KCN in P1
functional: DFT-r2SCAN
formation energy: -0.33 eV per atom
measured: KCN (I, Fm-3m): formation enthalpy = -113.47 kJ/mol (298.15 K, solution calorimetry)

Y2ZrGeTe6 in C2
functional: r2SCAN+rVV10
cell volume per atom: 32.9 A^3/atom

Ir2MnSn in P4/mmm
functional: DFT-r2SCAN
largest atomic magnetic moment: 3.92 Bohr magnetons
μ_0M: 0.00 T
abs((N_↑ − N_↓)/(N_↑ + N_↓)) at E_F: 0.00 %
min(E_non-FM) − E_FM: -95 meV per magnetic atom

LiMnTiO4 in P3121
functional: r2SCAN+U
bulk modulus: 124 GPa

MgCo2Sn in Fm-3m
functional: DFT-r2SCAN
net magnetic moment μ: 0.00 μB per atom

Sr3CaMn2W2O12 in P1
functional: r2SCAN+U
formation energy: -2.78 eV per atom

GdNiO2 in C2/m
functional: DFT-HSE06
formation energy: -2.47 eV per atom

AlRuO3 in C2/c
functional: DFT-r2SCAN
crystal density: 6.04 g/cm3
ΔE vs. competing phases: 104 meV atom⁻¹
atomization energy per atom: 5.77 eV per atom
D(E_F): 0.20 per eV per atom

Ba4ZnScOsMoO12 in P4/mmm
functional: r2SCAN+U+rVV10
net magnetic moment μ: 0.00 μB per atom

La2Ni2Te5 in C2/m
functional: r2SCAN+rVV10
net magnetic moment μ: 0.00 μB per atom

PtAu2CrO6 in Pc
functional: r2SCAN+U
crystal density: 9.94 g/cm3
ΔE vs. competing phases: 27 meV atom⁻¹
D(E_F): 0.25 per eV per atom

Be7C2N2 in R3m
functional: DFT-HSE06
calculated bandgap energy: 1.93 eV